Computed values

Calculations on GaAlAs2 (P-4m2) containing 1.4×10²¹ Cd atoms/cm³ in place of 12.5% of the Ga atoms (ordered alloy, neutral dopants in a periodic supercell, undoped r2SCAN lattice parameters, without SOC) with r²SCAN (remark: not checked against measurements) yield a ΔE_VBM (doped minus undoped, host cores aligned) of 0.172 eV, a spectral weight P_Km(k) of the valence band edge state of 89 %, a Cd-projected weight of the valence-band edge of 5.1 %, a ΔE_C on doping (host-core aligned) of 0.200 eV, a band-unfolding weight of the CBM state of 90 % and a CBM weight on Cd of 2.7 %.
With TASK on r²SCAN geometries, we obtain for anatase TiO2:Ta (I41/amd) with Ta_Ti on 3.12% of Ti sites, 9.1×10²⁰ cm⁻³ (periodically repeated neutral dopants, lattice constants fixed at the undoped r2SCAN values, no SOC) (remark: not checked against measurements) a ΔE_VBM (doped minus undoped, host cores aligned) of -0.055 eV, a spectral weight P_Km(k) of the valence band edge state of 99 %, a Ta-projected weight of the valence-band edge of 0.1 %, a ΔE_C on doping (host-core aligned) of 0.030 eV, a band-unfolding weight of the CBM state of 99 % and a CBM weight on Ta of 1.2 %.
With r²SCAN, we obtain for CdTe (space group F-43m) doped with 2.3×10²⁰ cm⁻³ In occupying 1.56% of the Cd sublattice (non-SOC calculation, ordered array of charge-neutral dopants, undoped r2SCAN+rVV10 cell parameters) (remark: not checked against measurements) a ΔE_VBM (doped minus undoped, host cores aligned) of -0.014 eV, a spectral weight P_Km(k) of the valence band edge state of 99 %, an In-projected weight of the valence-band edge of 0.1 %, a ΔE_C on doping (host-core aligned) of -0.078 eV, a band-unfolding weight of the CBM state of 92 % and a CBM weight on In of 6.7 %.
With HSE06 on r²SCAN geometries, we obtain for β-Ga2O3:P (C2/m) with [P] = 1.6×10²¹ cm⁻³ (4.17% of the Ga sites) (uncharged dopants in a regular array, each next to 4 oxygen atoms, r2SCAN lattice as before doping, mirror-only site symmetry, SOC ignored) (remark: not checked against measurements; another form is close in energy, and other methods may prefer it) a ΔE_VBM (doped minus undoped, host cores aligned) of 0.012 eV, a spectral weight P_Km(k) of the valence band edge state of 78 % and a P-projected weight of the valence-band edge of 0.2 %.
With TASK on r²SCAN geometries, we obtain for F-doped cubic SrTiO3 (Pm-3m) with 4.17% of the O sites substituted (2.1×10²¹ cm⁻³) (periodically repeated neutral dopants, lattice constants fixed at the undoped r2SCAN values, no SOC) (remark: not checked against measurements; forms that distort the whole host were lower) a ΔE_VBM (doped minus undoped, host cores aligned) of -0.107 eV, a spectral weight P_Km(k) of the valence band edge state of 87 %, a F-projected weight of the valence-band edge of 0.3 %, a ΔE_C on doping (host-core aligned) of 0.150 eV, a band-unfolding weight of the CBM state of 97 % and a CBM weight on F of 0.0 %.
Calculations on Sb-doped InGaZnO4 (R3m, 11.1% of Zn sites substituted, 1.4×10²¹ cm⁻³) (Ga/Zn layer-ordered crystal, periodic neutral dopants on C_s sites, pristine r2SCAN cell, no SOC) with TASK on r²SCAN geometries (remark: not checked against measurements; another form is close in energy, and other methods may prefer it) yield a ΔE_VBM (doped minus undoped, host cores aligned) of -0.165 eV, a spectral weight P_Km(k) of the valence band edge state of 78 %, a Sb-projected weight of the valence-band edge of 0.3 %, a ΔE_C on doping (host-core aligned) of 0.349 eV, a band-unfolding weight of the CBM state of 70 % and a CBM weight on Sb of 8.6 %.
Calculations on Fd-3m Si_(1−x)N_x with x = 0.463% (2.3×10²⁰ substitutional N atoms per cm³) (periodically repeated neutral impurity with 3m point symmetry, at the pure host's r2SCAN lattice constants, SOC not included) with TASK on r²SCAN geometries (remark: not checked against measurements; another form is close in energy, and other methods may prefer it) yield a ΔE_VBM (doped minus undoped, host cores aligned) of -0.006 eV, a spectral weight P_Km(k) of the valence band edge state of 93 %, a N-projected weight of the valence-band edge of 0.6 %, a minority-spin VBM minus majority-spin VBM of -0.013 eV, a ΔE_C on doping (host-core aligned) of -0.002 eV and a band-unfolding weight of the CBM state of 81 %.
With HSE06 on r²SCAN geometries, we obtain for Sb-doped InGaZnO4 (R3m, 25% of Ga sites substituted, 3.1×10²¹ cm⁻³) (Ga/Zn layer-ordered crystal, periodic neutral dopants on C_s sites, pristine r2SCAN cell, no SOC) (remark: not checked against measurements) a ΔE_VBM (doped minus undoped, host cores aligned) of -0.041 eV, a spectral weight P_Km(k) of the valence band edge state of 80 %, a Sb-projected weight of the valence-band edge of 0.6 %, a ΔE_C on doping (host-core aligned) of 0.884 eV, a band-unfolding weight of the CBM state of 67 % and a CBM weight on Sb of 8.9 %.
Calculations on 3C-SiC (F-43m) with S on 3.12% of the Si sites (1.5×10²¹ cm⁻³) (periodic array of neutral dopants, at the undoped r2SCAN lattice, site symmetry 3m, no spin-orbit coupling) with r²SCAN (remark: not checked against measurements) yield a ΔE_VBM (doped minus undoped, host cores aligned) of -0.012 eV, a spectral weight P_Km(k) of the valence band edge state of 91 % and a S-projected weight of the valence-band edge of 2.5 %.
With r²SCAN, we obtain for Sc-doped AlN (P63mc, 2.78% of Al sites substituted, 1.3×10²¹ cm⁻³) (periodically repeated neutral dopants, lattice constants fixed at the undoped r2SCAN values, no SOC) (remark: not checked against measurements) a ΔE_VBM (doped minus undoped, host cores aligned) of -0.047 eV, a spectral weight P_Km(k) of the valence band edge state of 99 %, a Sc-projected weight of the valence-band edge of 1.2 %, a ΔE_C on doping (host-core aligned) of 0.009 eV, a band-unfolding weight of the CBM state of 99 % and a CBM weight on Sc of 0.6 %.
Calculations on MgZnO2, Pmc2₁ phase, with 12.5% of Zn replaced by Nb (2.6 × 10^21 cm^-3) (ordered alloy, charge-neutral dopants repeated periodically, cell at the pristine-host r2SCAN lattice, dopant site symmetry m (Cs), spin-orbit omitted) with HSE06 on r²SCAN geometries (remark: not checked against measurements; the host is distorted throughout the cell; another form is close in energy, and other methods may prefer it) yield a ΔE_VBM (doped minus undoped, host cores aligned) of -0.208 eV, a spectral weight P_Km(k) of the valence band edge state of 66 %, a Nb-projected weight of the valence-band edge of 0.4 % and a minority-spin VBM minus majority-spin VBM of 0.008 eV.
Calculations on GaAlAs2 (P-4m2) containing 1.4×10²¹ C atoms/cm³ in place of 6.25% of the As atoms (ordered alloy, neutral dopants in a periodic supercell, undoped r2SCAN lattice parameters, without SOC) with HSE06 on r²SCAN geometries (remark: not checked against measurements) yield a ΔE_VBM (doped minus undoped, host cores aligned) of 0.119 eV, a spectral weight P_Km(k) of the valence band edge state of 96 %, a C-projected weight of the valence-band edge of 3.2 %, a ΔE_C on doping (host-core aligned) of 0.025 eV, a band-unfolding weight of the CBM state of 96 % and a CBM weight on C of 1.9 %.
With HSE06 on r²SCAN geometries, we obtain for bulk BAs (F-43m) in which S substitutes for 6.25% of the As (N_S = 2.3×10²¹ cm⁻³) (periodically repeated neutral dopants, lattice constants fixed at the undoped r2SCAN values, no SOC) (remark: not checked against measurements) a ΔE_VBM (doped minus undoped, host cores aligned) of -0.162 eV, a spectral weight P_Km(k) of the valence band edge state of 97 %, a S-projected weight of the valence-band edge of 2.2 %, a ΔE_C on doping (host-core aligned) of -0.190 eV, a band-unfolding weight of the CBM state of 97 % and a CBM weight on S of 7.0 %.
With r²SCAN, we obtain for BAs (space group F-43m) doped with 5.7×10²⁰ cm⁻³ Ge occupying 1.56% of the As sublattice (periodically repeated neutral dopants, lattice constants fixed at the undoped r2SCAN values, no SOC) (remark: not checked against measurements) a ΔE_VBM (doped minus undoped, host cores aligned) of 0.090 eV, a spectral weight P_Km(k) of the valence band edge state of 96 %, a Ge-projected weight of the valence-band edge of 2.9 %, a ΔE_C on doping (host-core aligned) of 0.038 eV, a band-unfolding weight of the CBM state of 99 % and a CBM weight on Ge of 0.5 %.
With HSE06 on r²SCAN geometries, we obtain for AlAs (space group F-43m) doped with 6.8×10²⁰ cm⁻³ Se occupying 3.12% of the As sublattice (periodically repeated neutral dopants, lattice constants fixed at the undoped r2SCAN values, no SOC) (remark: not checked against measurements) a ΔE_VBM (doped minus undoped, host cores aligned) of -0.058 eV, a spectral weight P_Km(k) of the valence band edge state of 98 %, a Se-projected weight of the valence-band edge of 1.2 %, a ΔE_C on doping (host-core aligned) of -0.063 eV, a band-unfolding weight of the CBM state of 98 % and a CBM weight on Se of 2.7 %.
Calculations on AlP (space group F-43m) doped with 3.8×10²⁰ cm⁻³ Se occupying 1.56% of the P sublattice (periodically repeated neutral dopants, lattice constants fixed at the undoped r2SCAN values, no SOC) with HSE06 on r²SCAN geometries (remark: not checked against measurements) yield a ΔE_VBM (doped minus undoped, host cores aligned) of -0.024 eV, a spectral weight P_Km(k) of the valence band edge state of 98 %, a Se-projected weight of the valence-band edge of 0.5 %, a ΔE_C on doping (host-core aligned) of -0.046 eV, a band-unfolding weight of the CBM state of 99 % and a CBM weight on Se of 1.2 %.